{"compound": "amorphous InGaZnO4 quenched at 3 K/ps", "system": "O atom (bonded to 1 In, 1 Ga and 1 Zn; to 1 In, 1 Ga and 2 Zn without the defect; 2.62 Å from the defect) at interstitial H (charge -1; as H on metal; nearest metals Zn at 1.6 Å, Zn at 1.7 Å, Ga at 2.7 Å, In at 2.9 Å and In at 3.3 Å)", "method": "LAK on r²SCAN geometries", "remark": "such values missed their lab check; a learned potential made the glass; usually not the lowest form at this charge", "quadrupole coupling C_Q of ¹⁷O [MHz]": 5.03}